{"compound": "θ-Al2O3", "space_group": "C2/m", "system": "Ga on Al's site next to interstitial H, charge +1, C1 symmetry, atom: the defect's H, with 2 O as neighbours", "method": "r²SCAN", "O–H–O bond angle [degrees]": 179, "d(H···O) to the closest acceptor that O–H points towards [Å]": 1.34, "O···O separation in the O–H···O contact with the nearest acceptor that the bond faces [Å]": 2.43, "O-H···O angle to the nearest acceptor that the O-H bond points toward [degrees]": 179}
{"compound": "the aqueous cleavage of the Si-O bond of Si(OSiH3)(OH)2-OSiH3 (a cluster model of SiO2) by acid hydrolysis with H3O⁺", "system": "6 further explicit waters, etchant at 1 mol/L, associative path", "method": "ωB97M-V/SMD//B3LYP-D4", "remark": "this method missed its lab check; the change with temperature is unreliable; probably too high, as the hydronium must stay beside the bond", "overall free-energy barrier ΔG‡ (80 °C, largest climb from the reactants or any earlier minimum) [kJ mol⁻¹]": 90.9, "common logarithm of the transition-state theory (TST) rate per bond per second in 1 molar etchant at 80 °C": -0.6, "overall free-energy barrier ΔG‡ (160 °C, largest climb from the reactants or any earlier minimum) [kJ mol⁻¹]": 108.6, "common logarithm of the transition-state theory (TST) rate per bond per second in 1 molar etchant at 160 °C": -0.1}
{"compound": "rhombohedral YOF", "system": "carbon at the yttrium position (C_Y)", "method": "HSE", "remark": "an unsure finite-size correction; the carriers may be the host's own; a charge may not be stable; the host's gap may be too narrow; this method missed its lab check", "(5-/4-) thermodynamic transition level above the valence band edge [eV]": 6.32, "(5-/4-) thermodynamic transition level below the conduction band edge [eV]": 0.32}
{"compound": "reaction Hf(CH3O)(MeCp)2(CH3)(NH3)* → Hf(CH3O)(MeCp)2(CH3)* + NH3* on Hf/N-terminated HfN(100)", "method": "harmonic transition-state theory on optB88-vdW//rev-vdW-DF2", "remark": "the same calculation in rev-vdW-DF2 missed its lab check on barriers; the barrier may be far too high, as the path may not begin at the reactant's lowest pose; only an estimate, as no saddle converged", "log10(kf/s⁻¹) at 200 °C": 0.3, "log10(kf/s⁻¹) at 300 °C": 2.7, "log10(kf/s⁻¹) at 400 °C": 4.3, "log10 of the reverse rate constant in s⁻¹ at 300 °C, per site at unit coverages": 1.4}
{"compound": "W", "space_group": "Im-3m", "system": "ordered alloy with Bi on 1 of 16 W sites, neutral W15Bi cell of symmetry Pm-3m", "method": "r²SCAN", "average lattice parameter a referred to the host unit cell [Å]": 3.192}
{"compound": "reaction NiCl2(g) + H2O(g) → Ni(s) + 1/2 O2(g) + 2 HCl(g)", "method": "ωB97M-V with measured sublimation enthalpies", "remark": "this method missed its lab check", "ΔH_298K for the reaction [eV]": 1.23}
{"compound": "one H atom on free-standing monolayer h-BN with a six-atom hole (one ring) whose 6 rim atoms each carry one H", "system": "at the transition state for passing through", "method": "RPBE-D3(0) on r²SCAN+rVV10 geometries", "remark": "a lower path may be missing; changing places with one of the sheet's atoms may be far easier; changing places with one of the sheet's atoms is probably far easier", "total magnetic moment μ_tot (spin contribution) [μ_B]": 1}
{"compound": "perovskite (BaZrO₃)_8 cell with 1 H inserted interstitially and Ga occupying 1 of the Zr positions", "system": "lowest arrangement found, stress-free, space group Pm", "method": "r²SCAN+rVV10", "remark": "not checked against measurements; its symmetry isn't settled", "effective coordination number of Zr": 6, "maximum zirconium offset with respect to its site in the ideal structure [Å]": 0.11, "mean gallium–ligand distance [Å]": 2.029, "minimum bond length around Ga [Å]": 1.921, "effective coordination number of Ga": 5.6, "maximum gallium offset with respect to its site in the ideal structure [Å]": 0.19}
{"compound": "amorphous oxide with a metal composition of In:Ga:Zn = 10:1:1", "system": "In atom (bonded to 5 O and 1 H; to 5 O without the defect; 1.99 Å from the defect) at an O vacancy holding one H (charge -1; as H on metal; the missing O was bonded to 3 In and 1 Zn; nearest metals In at 2.1 Å, In at 2.1 Å, Zn at 2.2 Å, In at 2.6 Å and Zn at 3.7 Å)", "method": "HSE06 on r²SCAN geometries", "remark": "such values missed their lab check, which had only other elements; a learned potential made the glass; it may ionize in a larger cell; metals trap two of the electrons, and in HSE06 such forms are almost never as stable as charge +1", "¹¹⁵In C_Q [MHz]": -324}
{"compound": "gaseous ZnMe2(NMe3)", "system": "name: dimethyl(trimethylamine)zinc", "method": "G0W0@ωB97X-D3(BJ)//ωB97X-D3(BJ)", "remark": "not checked against measurements", "binding energy of occupied level 14 counted down from the HOMO, degenerate levels counted once [eV]": 20.4, "binding energy of occupied level 15 counted down from the HOMO, degenerate levels counted once [eV]": 20.9, "binding energy of occupied level 16 counted down from the HOMO, degenerate levels counted once [eV]": 23.5, "binding energy of occupied level 17 counted down from the HOMO, degenerate levels counted once [eV]": 29.4}
{"compound": "initially bare tetragonal SrTiO3(001), TiO2-ended, after replacing 9.9 O per nm² by 2 F each", "system": "1.21 nm² cell", "method": "r²SCAN+rVV10", "remark": "a rebuilt layer, which a real surface needn't reach; from a provisional projection; the slab may be too thin", "⟨ICOHP⟩ of intact Sr–O back bonds, before modification, surface Sr sites taking up 4 added F [eV]": -0.51, "final-state average ICOHP of the unbroken back bonds to O of surface Sr atoms having 4 added F neighbors [eV]": -0.44}
{"compound": "corundum-type Ga₂O₃", "system": "tungsten at the gallium position (W_Ga), charge +3, no free-carrier scattering, 1e20 defects/cm³, 300 K, relaxation-time approximation", "method": "r²SCAN + T-matrix and Boltzmann transport", "remark": "this method missed its lab check on dopants that give free carriers; the defect's scattering is probably a little low", "frequency below which phonons contribute 50% of κL [THz]": 2.2, "phonon MFP Λ at κ_cum/κL = 50% [nm]": 57}
{"compound": "otherwise hydrogen-terminated Ge(001) 2x1 surface", "system": "reaction BCl3(g) → BCl2* + Cl* (dissociative adsorption; BCl2 goes to the Ge atom and Cl to the Sn atom) at the two atoms of one dimer (bare Ge and bare Sn), 2.56 nm² cell", "method": "r²SCAN+rVV10", "change in the pre-reaction adsorption energy on including ZPE [eV]": 0.01, "change in the product's energy relative to the separated reactants on including ZPE [eV]": 0.01}
{"compound": "magnesium on the indium site near the interface of a-HfO₂ on a-In₃GaZn₂O₈", "system": "1.1 Å into the amorphous In3GaZn2O8 from interface 2, at a site bonded to 6 O", "method": "HSE", "remark": "one site in one model; this method missed its lab check", "17O isotropic hyperfine interaction at the main spin-bearing atom, charge state 0 [MHz]": -50.8}
{"compound": "amorphous In-Zn oxide (In:Zn = 5:1)", "system": "O atom (bonded to 3 In; 2.95 Å from the defect) at interstitial H (charge -1; as H on metal; nearest metals In at 1.9 Å, In at 2.0 Å, In at 2.9 Å, In at 3.1 Å and In at 3.3 Å)", "method": "HSE06 on r²SCAN geometries", "remark": "such values missed their lab check; a learned potential made the glass; usually not the lowest form at this charge; includes a lasting rearrangement of the glass", "¹⁷O quadrupole coupling constant (C_Q) [MHz]": 3.41}
{"compound": "initially bare cubic TaN(100), after replacing 5.2 N per nm² by 2 O each", "system": "0.77 nm² cell", "method": "r²SCAN+rVV10", "remark": "a rebuilt layer, which a real surface needn't reach; the slab may be too thin; the starting surface has a lower form", "⟨q_Bader⟩ before modification, surface Ta sites taking up 2 added O [e]": 1.90, "mean Bader charge of surface Ta bonded to 2 added O, after modification [e]": 2.05, "mean Ta–N back-bond length before modification, for back bonds that stay intact, surface Ta bonded to 2 of the added O [Å]": 2.219, "avg. Ta-N back bond length, modified surface, intact bonds, surface Ta with 2 added O [Å]": 2.125}